Calculations on the (11$\bar{2}$0) facet of RbMgRhCl$_{6}$ [P312] (6.2 Å film) with DFT-PBEsol yield a conduction band minimum below the vacuum level of 5.78 eV.